Simulation summary

[DFT (PBEsol)] LiInTe2 (lithium indium ditelluride) (P-3m1, No. 164), +0.75% uniaxial deformation along [11-20]: volume = 26.2 Å³/atom
[PET-OMat-S (machine-learned potential)] Cs2Ac2Se3S (Pm, No. 6): transverse speed of sound in a polycrystal = 1.756 km/s, elastic Debye temperature = 172.2 K
[r2SCAN+SOC] PtAu3 intermetallic (Pm-3m, No. 221), constrained to the PtPd3 lattice: density of states within about 0.2 eV of the Fermi level = 0.395 states/eV per atom, mean Fermi velocity = 7.929 10⁵ m/s
[SevenNet-0 (machine-learned potential)] paramontroseite VO2 (Pnma) (remark: doubtful: it relaxed to a cell whose proportions differ from the given one's by over 8%): lowest optical phonon at the zone centre (negative if imaginary) = 50.07 cm⁻¹
[DFT (r2SCAN)] PtTe2 (Pa-3): density = 10.16 g/cm³, mean distance to the nearest neighbour = 2.739 Å, lattice constant a = 6.652 Å, mean distance from the Pt site to its 6 nearest neighbours = 2.739 Å; vs experiment: PtTe2 (CdI2 type, P-3m1): density 9.8 g/cm³ (single crystal, slightly Pt-deficient, trace S, hydrostatic weighing)
[DFT (r2SCAN)] Rb4PdPtH4 (rubidium palladium platinum hydride) (Cmmm, No. 65), constrained to the Cs4PdPtH4 lattice: mean distance to the nearest neighbour = 2.278 Å, mean distance from the Rb site to its 5 nearest neighbours = 3.183 Å
[DFT (r2SCAN)] RuCuTi2 intermetallic (Fm-3m, No. 225) (remark: without LO-TO splitting): highest zone-center phonon frequency = 260 cm-1
[DFT (PBEsol)] Pt4Sn intermetallic (I4/m, No. 87): lowest optical phonon at the zone centre (negative if imaginary) = 87.39 cm⁻¹
[r2SCAN+SOC] WTi5N3 (tungsten titanium nitride) (P3m1, No. 156): formation energy = -1.17 eV/atom
[DFT (r2SCAN)] La3Zn2Si (Cmmm): density of states within about 0.2 eV of the Fermi level = 0.778 states/eV per atom, Drude plasma energy (mean over directions) = 2.766 eV, resistivity times mean free path, ρλ (mean over directions) = 21.48 10⁻¹⁶ Ω m²
[DFT (r2SCAN)] InGa3Sb2As2 (P3m1, No. 156) (remark: metallic, and in good metals electrons carry most of the heat; the lattice part leaves out scattering by electrons, so may be too high): lowest optical phonon at the zone centre (negative if imaginary) = 38.73 cm⁻¹, mean lattice thermal conductivity at 300 K = 18.08 W/(m K), lattice thermal conductivity across the c axis at 300 K = 19.06 W/(m K), lattice thermal conductivity along the c axis at 300 K = 16.13 W/(m K), mean lattice thermal conductivity at 300 K with a single isotope of each element = 18.32 W/(m K)
[DFT (r2SCAN)] Zr2PdAs3 (zirconium palladium arsenide) (P-4m2, No. 115) (remark: without LO-TO splitting): highest zone-center phonon frequency = 229 cm-1
[optPBE-vdW] GaAu2Cu9 intermetallic (P-3m1, No. 164): formation energy = -0.04 eV/atom
[DFT (r2SCAN)] SrMg2H6 (P4/mmm), at 8 GPa (remark: without LO-TO splitting): highest zone-center phonon frequency = 2120 cm-1
[DFT (r2SCAN)] CrTiCoSi (chromium titanium cobalt silicide) (F-43m, No. 216) (remark: doubtful): Poisson's ratio (Hill average) = 0.354, longitudinal speed of sound in a polycrystal = 6.261 km/s, transverse speed of sound in a polycrystal = 2.978 km/s, elastic Debye temperature = 424.5 K
[DFT (PBEsol)] Nb2PdNiZn2In2 (P-4m2, No. 115): lowest optical phonon at the zone centre (negative if imaginary) = 64.20 cm⁻¹
[DFT (PBEsol)] TiRu3C (titanium ruthenium carbide) (Pm-3m, No. 221) (remark: without LO-TO splitting): highest zone-center phonon frequency = 599 cm-1
[DFT (PBEsol)] Cu3Au-type Mn3Ge: volume = 11.6 Å³/atom
[r2SCAN+rVV10+SOC] Ir2TiAl4 intermetallic (R-3m, No. 166): computed band gap = 0.00 eV
[DFT (r2SCAN)] SnMo2S5Se (Cm, No. 8), biaxially strained by -1% in the (001) plane: computed band gap = 0.00 eV
[DFT (r2SCAN)] CrSnO2 (chromium tin oxide) (P63/mmc, No. 194), ε_biax = +1.5% in the (11-20) plane, all other strains zero: lowest optical phonon at the zone centre (negative if imaginary) = 43.50 cm⁻¹
[PET-OMAD-S (machine-learned potential)] beta-strontium dibromide: elastic constant C44 = 6.17 GPa, highest zone-centre vibration of the computed cell = 132.9 cm⁻¹, Poisson's ratio (Hill average) = 0.341, longitudinal speed of sound in a polycrystal = 3.257 km/s, transverse speed of sound in a polycrystal = 1.602 km/s, elastic Debye temperature = 167.8 K
[HISS] SrSe4 (strontium selenide) (C2/c, No. 15) (remark: doubtful: this method may have relaxed the cell to another structure than the given one; without LO-TO splitting): highest zone-center phonon frequency = 278 cm-1
[hybrid DFT (HSE06)] MnTe (I-4m2): computed band gap = 2.97 eV; vs experiment: MnTe (NiAs type, P63/mmc): optical gap 1.3 eV (bulk, p-d transition)
[hybrid DFT (HSE06)] Cu8Se3O (F-43m, No. 216): computed band gap = 2.45 eV
[PET-MAD-S 1.6 (machine-learned potential)] Na2LiRhH6 (sodium lithium rhodium hydride) (P-3m1, No. 164), biaxially strained by -0.8% in the (0001) plane: volume = 11.3 Å³/atom
[rVV10] Sc2GeSe4 (R-3m, No. 166): formation energy = -0.60 eV/atom
[PET-OMat-S (machine-learned potential)] Ga7P3As2Sb2 (R3m): volume = 24.2 Å³/atom
[DFT (r2SCAN)] K2PbGeBr6 (R3, No. 146): computed smallest direct gap = 2.294 eV
[HISS+SOC] Ba2GaSbO6 (Fm-3m, No. 225): computed band gap = 3.56 eV
[DFT (r2SCAN)] Al3Ga2Sb2As3 (Cm), +1% biaxial strain in the (001) plane: volume = 25.5 Å³/atom
[DFT (PBEsol)] MoPd3 (Pmm2) (remark: without LO-TO splitting): highest zone-center phonon frequency = 229 cm-1